Simulation summary

PbCd4S3Se2 [I4mm] | r²SCAN | unit-cell parameter a 4.046 angstrom | lattice constant c 27.92 angstrom | mass per unit volume 6.619 g/cm3 | mean nearest-neighbor separation 2.698 angstrom